Simulation summary

Pd5SnGe [P4/mmm] by vdW-DF3-opt2 → density of states within about 0.2 eV of the Fermi energy 0.173 states/eV per atom
Hf2CB [I41/amd], on the lattice of Hf2CN by HSE → density of states within about 0.2 eV of the Fermi energy 0.255 states/eV per atom
hexagonal CePdBi [P6₃/mmc], on the lattice of CePdSb by HSE → density of states within about 0.2 eV of the Fermi energy 0.220 states/eV per atom, spin polarisation near the Fermi level 61.15 %, maximum local spin moment 1.014 μ_B
tetragonal YCuGa₅ [P4/mmm] by DFT-LDA → density of states within about 0.2 eV of the Fermi energy 0.373 states/eV per atom
MgZr3Au2NiAl2 [Amm2] by WC → density of states within about 0.2 eV of the Fermi energy 0.649 states/eV per atom
LaZrPd2 [P4/mmm] by BEEF-vdW → density of states within about 0.2 eV of the Fermi energy 1.138 states/eV per atom
tetragonal Sc₂ZrPd₃ [P4/mmm] by r²SCAN → density of states within about 0.2 eV of the Fermi energy 0.835 states/eV per atom, Drude plasma energy ħω_p averaged over directions 5.668 eV, in-plane Drude plasma frequency 6.044 eV, bare c-axis plasma frequency ωp,c 4.831 eV, orientationally averaged ρλ figure of merit 8.184 10⁻¹⁶ Ω m², resistivity–mean free path product in the basal plane 7.340 10⁻¹⁶ Ω m²
tetragonal AuB [P4/nmm] by PBEsol+SOC → density of states within about 0.2 eV of the Fermi energy 0.315 states/eV per atom, mean magnitude of the group velocity on the Fermi surface 5.961 10⁵ m/s
WRu2Zn [Fm-3m], at 10 GPa by LAK → density of states within about 0.2 eV of the Fermi energy 0.101 states/eV per atom
cubic CuZnBi [F4̄3m], on the lattice of CuSnBi by HSE → density of states within about 0.2 eV of the Fermi energy 0.352 states/eV per atom, mean magnitude of the group velocity on the Fermi surface 10.12 10⁵ m/s
tetragonal Sc₅Co₄Pt [P4/mmm] by HSE → density of states within about 0.2 eV of the Fermi energy 0.351 states/eV per atom, spin polarisation near the Fermi level 6.87 %, shear modulus (VRH average) 68.93 GPa, polycrystalline Young's modulus (Hill) 164.8 GPa, C11 177.5 GPa, C12 45.82 GPa
orthorhombic ZrNbV₂N₄ [Pmm2] by TM → density of states within about 0.2 eV of the Fermi energy 0.476 states/eV per atom
D019 Ti3Sn [P63/mmc] by HSE12s → density of states within about 0.2 eV of the Fermi energy 0.844 states/eV per atom
rhombohedral Sr₂PtAl [R3m] by HISS → density of states within about 0.2 eV of the Fermi energy 0.652 states/eV per atom, mean magnitude of the group velocity on the Fermi surface 5.493 10⁵ m/s, shear modulus (VRH average) 5.94 GPa, polycrystalline Young's modulus (Hill) 16.51 GPa, C11 47.69 GPa, C12 35.80 GPa
hexagonal hafnium ditelluride [P6₃mc], at 6 GPa by LDA (VWN) → density of states within about 0.2 eV of the Fermi energy 0.332 states/eV per atom
tetragonal Pt₂NiRu₅ [I4/mmm] by optB86b-vdW → density of states within about 0.2 eV of the Fermi energy 1.308 states/eV per atom